{"formula": "diamond cubic Si", "sg": "Fd-3m", "case": "Se on Si's site next to a vacancy of Si, net spin 2 μB at charge 0 and 1 μB at charge -1", "xc": "HISS", "remark": "the spin is unsure; such values missed their lab check", "vertical photoionization energy (electron release from charge -1) [eV]": 0.26, "vertical emission energy if radiative (hole capture at charge -1) [eV]": 1.16}